Relaxed structures from a DFT study of RuO4 adsorbed on bare TiN(111), ending in Ti

They can include metastable forms and reference structures, such as a clean host or a free molecule. Learned potentials proposed many of the starting structures, and made any amorphous part.

A slab (N36O16RuTi48, net moment 1.4 μB), relaxed in r2SCAN+rVV10 with the first 48 atoms held:
101
Lattice="10.3475 0 0 -5.1737 8.9612 0 0 0 25" pbc="T T F"
O 1.725 0 5
O 6.898 0 5
O -0.862 1.494 5
O 4.311 1.494 5
O 1.725 2.987 5
O 6.898 2.987 5
O -0.862 4.481 5
O 4.311 4.481 5
O -3.449 5.974 5
O 1.725 5.974 5
O -0.862 7.468 5
O 4.311 7.468 5
Ti 3.449 0 5.95
Ti 8.623 0 5.95
Ti 0.862 1.494 5.95
Ti 6.036 1.494 5.95
Ti -1.725 2.987 5.95
Ti 3.449 2.987 5.95
Ti 0.862 4.481 5.95
Ti 6.036 4.481 5.95
Ti -1.725 5.974 5.95
Ti 3.449 5.974 5.95
Ti -4.311 7.468 5.95
Ti 0.862 7.468 5.95
N 0 0 7.17
N 5.174 0 7.17
N 2.587 1.494 7.17
N 7.761 1.494 7.17
N 0 2.987 7.17
N 5.174 2.987 7.17
N -2.587 4.481 7.17
N 2.587 4.481 7.17
N 0 5.974 7.17
N 5.174 5.974 7.17
N -2.587 7.468 7.17
N 2.587 7.468 7.17
Ti 1.725 0 8.389
Ti 6.898 0 8.389
Ti -0.862 1.494 8.389
Ti 4.311 1.494 8.389
Ti 1.725 2.987 8.389
Ti 6.898 2.987 8.389
Ti -0.862 4.481 8.389
Ti 4.311 4.481 8.389
Ti -3.449 5.974 8.389
Ti 1.725 5.974 8.389
Ti -0.862 7.468 8.389
Ti 4.311 7.468 8.389
N 3.451 0.011 9.615
N 0.862 1.486 9.62
N 6.044 1.51 9.618
N 3.446 3 9.625
N 8.62 2.986 9.618
N 0.849 4.481 9.62
N 6.039 4.482 9.619
N -1.728 5.976 9.617
N 3.446 5.965 9.625
N -4.304 7.454 9.619
N 0.861 7.478 9.62
N 3.451 8.951 9.616
Ti 5.173 0.04 10.828
Ti -0.001 2.973 10.834
Ti 5.162 3.002 10.843
Ti -2.571 4.481 10.832
Ti -0.005 5.988 10.836
Ti 5.16 5.959 10.842
Ti 5.174 8.921 10.827
Ti 2.588 1.513 10.855
Ti 7.778 1.471 10.851
Ti 2.534 4.483 10.87
Ti -2.57 7.49 10.852
Ti 2.589 7.45 10.855
N -0.857 4.481 12.047
N 1.728 0.011 12.062
N -0.844 1.466 12.051
N 4.315 1.513 12.074
N 1.708 3.005 12.071
N 6.889 2.993 12.09
N 4.287 4.481 12.082
N 1.708 5.961 12.071
N 6.89 5.97 12.091
N -0.846 7.498 12.054
N 4.317 7.452 12.074
N 1.727 8.952 12.061
Ti 0.88 1.515 13.131
Ti 0.881 7.456 13.131
Ti 8.597 0.077 13.228
Ti 3.527 2.966 13.237
Ti 0.814 4.488 13.203
Ti 3.529 6.008 13.237
Ti -1.756 8.892 13.227
Ti 6.054 1.53 13.307
Ti 8.585 2.989 13.322
Ti -1.765 5.982 13.326
Ti -4.296 7.446 13.304
Ti 6.172 4.487 13.489
O 7.742 1.404 14.29
O 5.15 2.985 14.292
O 5.15 5.977 14.294
O -2.604 7.556 14.291
Ru -2.11 4.48 14.998

A slab (N36O16RuTi48, net moment 0.8 μB), relaxed in r2SCAN+rVV10 with the first 48 atoms held:
101
Lattice="10.3475 0 0 -5.1737 8.9612 0 0 0 25" pbc="T T F"
O 1.725 0 5
O 6.898 0 5
O -0.862 1.494 5
O 4.311 1.494 5
O 1.725 2.987 5
O 6.898 2.987 5
O -0.862 4.481 5
O 4.311 4.481 5
O -3.449 5.974 5
O 1.725 5.974 5
O -0.862 7.468 5
O 4.311 7.468 5
Ti 3.449 0 5.95
Ti 8.623 0 5.95
Ti 0.862 1.494 5.95
Ti 6.036 1.494 5.95
Ti -1.725 2.987 5.95
Ti 3.449 2.987 5.95
Ti 0.862 4.481 5.95
Ti 6.036 4.481 5.95
Ti -1.725 5.974 5.95
Ti 3.449 5.974 5.95
Ti -4.311 7.468 5.95
Ti 0.862 7.468 5.95
N 0 0 7.17
N 5.174 0 7.17
N 2.587 1.494 7.17
N 7.761 1.494 7.17
N 0 2.987 7.17
N 5.174 2.987 7.17
N -2.587 4.481 7.17
N 2.587 4.481 7.17
N 0 5.974 7.17
N 5.174 5.974 7.17
N -2.587 7.468 7.17
N 2.587 7.468 7.17
Ti 1.725 0 8.389
Ti 6.898 0 8.389
Ti -0.862 1.494 8.389
Ti 4.311 1.494 8.389
Ti 1.725 2.987 8.389
Ti 6.898 2.987 8.389
Ti -0.862 4.481 8.389
Ti 4.311 4.481 8.389
Ti -3.449 5.974 8.389
Ti 1.725 5.974 8.389
Ti -0.862 7.468 8.389
Ti 4.311 7.468 8.389
N 3.461 0.001 9.617
N 0.855 1.496 9.617
N 6.025 1.497 9.622
N 3.451 2.996 9.617
N 8.615 2.992 9.621
N 0.866 4.472 9.625
N 6.037 4.488 9.614
N -1.716 5.972 9.619
N 3.454 5.975 9.624
N -4.301 7.478 9.614
N 0.866 7.463 9.626
N 3.442 8.956 9.622
Ti 2.59 1.511 10.812
Ti 7.747 1.49 10.834
Ti -0.019 2.969 10.842
Ti 5.164 3.011 10.842
Ti -2.594 4.498 10.843
Ti 2.592 4.484 10.848
Ti 5.191 6.006 10.837
Ti -2.57 7.462 10.825
Ti 5.167 8.958 10.85
Ti 0.005 5.963 10.854
Ti 2.586 7.452 10.864
Ti 0.026 8.944 10.864
N 1.718 0.009 12.027
N 4.304 1.491 12.062
N 9.459 1.483 12.051
N 1.737 2.984 12.07
N 6.895 2.98 12.077
N -0.848 4.477 12.072
N 4.318 4.491 12.088
N -3.447 5.982 12.096
N 1.728 5.978 12.089
N -0.846 7.457 12.088
N 4.311 7.488 12.081
N 1.729 8.957 12.066
Ti 3.348 0.043 13.203
Ti 8.571 0.058 13.151
Ti 0.91 1.504 13.207
Ti 5.991 1.53 13.249
Ti 8.59 3.037 13.218
Ti 3.566 5.974 13.216
Ti 6.019 7.413 13.239
Ti 0.904 4.549 13.253
Ti -1.662 5.923 13.303
Ti 0.829 7.424 13.257
Ti 3.427 2.858 13.374
Ti 6.04 4.483 13.354
O 5.203 2.971 14.276
O -2.553 4.452 14.283
O 0.037 5.95 14.303
O 5.185 5.992 14.308
Ru 2.395 1.34 14.964

A slab (N36O16RuTi48), relaxed in rev-vdW-DF2 with the first 48 atoms held:
101
Lattice="10.362 0 0 -5.181 8.9737 0 0 0 25.035" pbc="T T F"
O 1.727 0 5.007
O 6.908 0 5.007
O -0.863 1.496 5.007
O 4.317 1.496 5.007
O 1.727 2.991 5.007
O 6.908 2.991 5.007
O -0.863 4.487 5.007
O 4.317 4.487 5.007
O -3.454 5.982 5.007
O 1.727 5.982 5.007
O -0.863 7.479 5.007
O 4.317 7.479 5.007
Ti 3.454 0 5.958
Ti 8.635 0 5.958
Ti 0.863 1.496 5.958
Ti 6.045 1.496 5.958
Ti -1.727 2.991 5.958
Ti 3.454 2.991 5.958
Ti 0.863 4.487 5.958
Ti 6.045 4.487 5.958
Ti -1.727 5.982 5.958
Ti 3.454 5.982 5.958
Ti -4.317 7.479 5.958
Ti 0.863 7.479 5.958
N 0 0 7.18
N 5.181 0 7.18
N 2.591 1.496 7.18
N 7.772 1.496 7.18
N 0 2.991 7.18
N 5.181 2.991 7.18
N -2.591 4.487 7.18
N 2.591 4.487 7.18
N 0 5.982 7.18
N 5.181 5.982 7.18
N -2.591 7.479 7.18
N 2.591 7.479 7.18
Ti 1.727 0 8.401
Ti 6.908 0 8.401
Ti -0.863 1.496 8.401
Ti 4.317 1.496 8.401
Ti 1.727 2.991 8.401
Ti 6.908 2.991 8.401
Ti -0.863 4.487 8.401
Ti 4.317 4.487 8.401
Ti -3.454 5.982 8.401
Ti 1.727 5.982 8.401
Ti -0.863 7.479 8.401
Ti 4.317 7.479 8.401
N 3.459 0.007 9.64
N 0.868 1.498 9.64
N 6.046 1.498 9.637
N 3.453 2.995 9.64
N 8.631 2.989 9.634
N 0.863 4.489 9.634
N 6.037 4.488 9.635
N -1.73 5.99 9.632
N 3.453 5.982 9.64
N -4.318 7.479 9.638
N 0.868 7.479 9.639
N 3.46 8.971 9.639
Ti 7.768 4.488 10.837
Ti 0.014 0.005 10.884
Ti 2.593 1.497 10.853
Ti 7.768 1.48 10.883
Ti -0.014 2.995 10.866
Ti 5.18 2.975 10.875
Ti 2.578 4.486 10.882
Ti -0.013 5.982 10.865
Ti 5.181 5.998 10.875
Ti -2.595 7.494 10.885
Ti 2.593 7.477 10.851
Ti 0.017 8.971 10.881
N 6.908 0.005 12.115
N 4.307 1.5 12.128
N 9.499 1.491 12.096
N 1.724 2.977 12.116
N 6.93 2.981 12.091
N -0.87 4.49 12.08
N 4.32 4.488 12.08
N -3.433 5.997 12.091
N 1.724 6 12.116
N -0.863 7.486 12.096
N 4.308 7.475 12.13
N -3.456 8.972 12.117
Ti 8.615 0.013 13.192
Ti 0.859 1.469 13.189
Ti -1.691 3.008 13.173
Ti 0.92 4.491 13.248
Ti 6.033 4.492 13.222
Ti -1.691 5.973 13.174
Ti 0.859 7.514 13.187
Ti -1.744 8.97 13.192
Ti 6.001 1.597 13.284
Ti 3.484 3.077 13.347
Ti 3.485 5.902 13.347
Ti 5.999 7.385 13.283
O 5.292 3.025 14.446
O 5.288 5.951 14.446
O 2.367 4.495 14.455
Ru 4.172 4.478 15.5
O 3.353 4.466 16.98

A slab (N36O16RuTi48), relaxed in vdW-DF2 with the first 48 atoms held:
101
Lattice="10.6041 0 0 -5.3021 9.1834 0 0 0 25.62" pbc="T T F"
O 1.768 0 5.124
O 7.069 0 5.124
O -0.883 1.531 5.124
O 4.418 1.531 5.124
O 1.768 3.061 5.124
O 7.069 3.061 5.124
O -0.883 4.592 5.124
O 4.418 4.592 5.124
O -3.535 6.122 5.124
O 1.768 6.122 5.124
O -0.883 7.653 5.124
O 4.418 7.653 5.124
Ti 3.534 0 6.098
Ti 8.837 0 6.098
Ti 0.883 1.531 6.098
Ti 6.186 1.531 6.098
Ti -1.768 3.061 6.098
Ti 3.534 3.061 6.098
Ti 0.883 4.592 6.098
Ti 6.186 4.592 6.098
Ti -1.768 6.122 6.098
Ti 3.534 6.122 6.098
Ti -4.418 7.653 6.098
Ti 0.883 7.653 6.098
N 0 0 7.348
N 5.302 0 7.348
N 2.651 1.531 7.348
N 7.953 1.531 7.348
N 0 3.061 7.348
N 5.302 3.061 7.348
N -2.651 4.592 7.348
N 2.651 4.592 7.348
N 0 6.122 7.348
N 5.302 6.122 7.348
N -2.651 7.653 7.348
N 2.651 7.653 7.348
Ti 1.768 0 8.597
Ti 7.069 0 8.597
Ti -0.883 1.531 8.597
Ti 4.418 1.531 8.597
Ti 1.768 3.061 8.597
Ti 7.069 3.061 8.597
Ti -0.883 4.592 8.597
Ti 4.418 4.592 8.597
Ti -3.535 6.122 8.597
Ti 1.768 6.122 8.597
Ti -0.883 7.653 8.597
Ti 4.418 7.653 8.597
N -4.407 7.671 9.844
N 3.53 0.016 9.861
N 0.888 1.54 9.857
N 6.168 1.533 9.861
N 3.536 3.068 9.859
N 8.829 3.051 9.856
N 0.896 4.581 9.863
N 6.183 4.595 9.855
N -1.766 6.122 9.854
N 3.548 6.123 9.855
N 0.883 7.644 9.857
N 3.533 9.181 9.855
Ti 0 0.028 11.113
Ti 7.906 1.491 11.107
Ti 2.636 1.573 11.132
Ti -0.026 3.062 11.108
Ti 5.306 3.079 11.121
Ti 2.665 4.615 11.11
Ti 7.946 4.581 11.09
Ti 0.001 6.083 11.123
Ti 5.358 6.164 11.112
Ti 2.653 7.643 11.09
Ti -2.629 7.658 11.089
Ti -0.005 9.156 11.113
N 4.446 4.627 12.33
N 1.761 0 12.37
N 4.412 1.534 12.414
N 9.691 1.538 12.364
N 1.778 3.042 12.435
N 7.081 3.053 12.369
N -0.882 4.59 12.366
N -3.519 6.131 12.382
N 1.754 6.126 12.393
N -0.866 7.624 12.369
N 4.42 7.658 12.356
N 1.75 9.169 12.351
Ti -1.743 3.091 13.44
Ti -1.77 6.119 13.448
Ti 3.479 0.016 13.539
Ti 8.875 0.018 13.544
Ti 0.908 7.697 13.453
Ti 6.192 1.603 13.574
Ti 0.986 4.553 13.566
Ti 6.128 4.591 13.64
Ti 3.558 6.022 13.601
Ti 6.087 7.615 13.64
Ti 0.934 1.394 13.715
Ti 3.496 2.91 13.936
O 5.398 3.067 14.643
O 2.643 4.621 14.646
O 5.299 6.113 14.636
O 5.179 9.133 14.635
Ru 2.689 1.343 15.419

A slab (N36O16RuTi48), relaxed in rev-vdW-DF2 with the first 48 atoms held:
101
Lattice="10.362 0 0 -5.181 8.9737 0 0 0 25.035" pbc="T T F"
O 1.727 0 5.007
O 6.908 0 5.007
O -0.863 1.496 5.007
O 4.317 1.496 5.007
O 1.727 2.991 5.007
O 6.908 2.991 5.007
O -0.863 4.487 5.007
O 4.317 4.487 5.007
O -3.454 5.982 5.007
O 1.727 5.982 5.007
O -0.863 7.479 5.007
O 4.317 7.479 5.007
Ti 3.454 0 5.958
Ti 8.635 0 5.958
Ti 0.863 1.496 5.958
Ti 6.045 1.496 5.958
Ti -1.727 2.991 5.958
Ti 3.454 2.991 5.958
Ti 0.863 4.487 5.958
Ti 6.045 4.487 5.958
Ti -1.727 5.982 5.958
Ti 3.454 5.982 5.958
Ti -4.317 7.479 5.958
Ti 0.863 7.479 5.958
N 0 0 7.18
N 5.181 0 7.18
N 2.591 1.496 7.18
N 7.772 1.496 7.18
N 0 2.991 7.18
N 5.181 2.991 7.18
N -2.591 4.487 7.18
N 2.591 4.487 7.18
N 0 5.982 7.18
N 5.181 5.982 7.18
N -2.591 7.479 7.18
N 2.591 7.479 7.18
Ti 1.727 0 8.401
Ti 6.908 0 8.401
Ti -0.863 1.496 8.401
Ti 4.317 1.496 8.401
Ti 1.727 2.991 8.401
Ti 6.908 2.991 8.401
Ti -0.863 4.487 8.401
Ti 4.317 4.487 8.401
Ti -3.454 5.982 8.401
Ti 1.727 5.982 8.401
Ti -0.863 7.479 8.401
Ti 4.317 7.479 8.401
N 3.466 0.001 9.632
N 0.856 1.498 9.631
N 6.034 1.5 9.635
N 3.457 3.001 9.631
N 8.628 2.997 9.635
N 0.867 4.479 9.639
N 6.046 4.495 9.629
N -1.719 5.979 9.632
N 3.457 5.983 9.637
N -4.308 7.488 9.628
N 0.867 7.475 9.64
N 3.447 8.968 9.635
Ti 2.594 1.514 10.829
Ti 7.759 1.492 10.85
Ti -2.572 7.472 10.843
Ti -0.019 2.974 10.861
Ti 5.171 3.017 10.859
Ti -2.599 4.506 10.863
Ti 2.594 4.489 10.865
Ti 0.001 5.974 10.866
Ti 5.194 6.013 10.85
Ti 2.589 7.464 10.879
Ti 0.027 8.96 10.879
Ti 5.174 8.971 10.861
N 1.72 0.009 12.049
N 4.309 1.491 12.083
N 9.473 1.484 12.082
N 1.739 2.99 12.093
N 6.905 2.983 12.095
N -0.845 4.481 12.091
N 4.32 4.494 12.108
N -3.449 5.993 12.116
N 1.733 5.987 12.109
N -0.85 7.471 12.109
N 4.315 7.501 12.104
N 1.732 8.971 12.095
Ti 3.351 0.043 13.216
Ti 8.585 0.056 13.162
Ti 0.917 1.502 13.216
Ti 8.595 3.049 13.227
Ti 3.581 5.977 13.23
Ti 6.025 7.412 13.246
Ti 5.995 1.545 13.255
Ti 0.898 4.56 13.257
Ti -1.655 5.914 13.317
Ti 0.827 7.423 13.263
Ti 3.437 2.856 13.382
Ti 6.052 4.487 13.368
O 5.206 2.969 14.311
O -2.553 4.456 14.321
O 0.047 5.965 14.34
O 5.184 6.01 14.343
Ru 2.4 1.329 14.992

A slab (N36O16RuTi48), relaxed in vdW-DF2 with the first 48 atoms held:
101
Lattice="10.6041 0 0 -5.3021 9.1834 0 0 0 25.62" pbc="T T F"
O 1.768 0 5.124
O 7.069 0 5.124
O -0.883 1.531 5.124
O 4.418 1.531 5.124
O 1.768 3.061 5.124
O 7.069 3.061 5.124
O -0.883 4.592 5.124
O 4.418 4.592 5.124
O -3.535 6.122 5.124
O 1.768 6.122 5.124
O -0.883 7.653 5.124
O 4.418 7.653 5.124
Ti 3.534 0 6.098
Ti 8.837 0 6.098
Ti 0.883 1.531 6.098
Ti 6.186 1.531 6.098
Ti -1.768 3.061 6.098
Ti 3.534 3.061 6.098
Ti 0.883 4.592 6.098
Ti 6.186 4.592 6.098
Ti -1.768 6.122 6.098
Ti 3.534 6.122 6.098
Ti -4.418 7.653 6.098
Ti 0.883 7.653 6.098
N 0 0 7.348
N 5.302 0 7.348
N 2.651 1.531 7.348
N 7.953 1.531 7.348
N 0 3.061 7.348
N 5.302 3.061 7.348
N -2.651 4.592 7.348
N 2.651 4.592 7.348
N 0 6.122 7.348
N 5.302 6.122 7.348
N -2.651 7.653 7.348
N 2.651 7.653 7.348
Ti 1.768 0 8.597
Ti 7.069 0 8.597
Ti -0.883 1.531 8.597
Ti 4.418 1.531 8.597
Ti 1.768 3.061 8.597
Ti 7.069 3.061 8.597
Ti -0.883 4.592 8.597
Ti 4.418 4.592 8.597
Ti -3.535 6.122 8.597
Ti 1.768 6.122 8.597
Ti -0.883 7.653 8.597
Ti 4.418 7.653 8.597
N 3.546 0.003 9.857
N 0.878 1.534 9.856
N 6.173 1.536 9.86
N 3.537 3.068 9.857
N 8.829 3.068 9.859
N 0.888 4.583 9.863
N 6.186 4.599 9.852
N -1.76 6.12 9.856
N 3.537 6.12 9.859
N 0.886 7.649 9.863
N -4.407 7.663 9.851
N 3.529 9.178 9.857
Ti 7.937 1.53 11.093
Ti 2.656 1.551 11.09
Ti -0.024 3.04 11.111
Ti 5.29 3.093 11.116
Ti -2.664 4.617 11.112
Ti 2.654 4.588 11.117
Ti 0.001 6.11 11.121
Ti 5.315 6.159 11.089
Ti 2.648 7.633 11.128
Ti -2.628 7.652 11.087
Ti 0.029 9.166 11.132
Ti 5.297 9.181 11.116
N 1.757 0.008 12.337
N 4.406 1.519 12.372
N 9.692 1.518 12.359
N 7.068 3.049 12.376
N 1.778 3.054 12.388
N -0.866 4.583 12.369
N 4.425 4.607 12.382
N -3.53 6.131 12.391
N 1.775 6.128 12.386
N -0.868 7.644 12.391
N 4.412 7.678 12.386
N 1.771 9.18 12.367
Ti 3.418 0.032 13.538
Ti 8.775 0.063 13.458
Ti 0.93 1.536 13.538
Ti 8.796 3.115 13.531
Ti 3.666 6.104 13.529
Ti 6.172 7.568 13.548
Ti 6.138 1.568 13.565
Ti 0.941 4.673 13.57
Ti -1.687 6.054 13.645
Ti 0.85 7.607 13.578
Ti 3.498 2.904 13.739
Ti 6.188 4.569 13.704
O 5.329 3.034 14.625
O -2.615 4.568 14.628
O 5.309 6.146 14.649
O 0.048 6.113 14.65
Ru 2.443 1.366 15.355
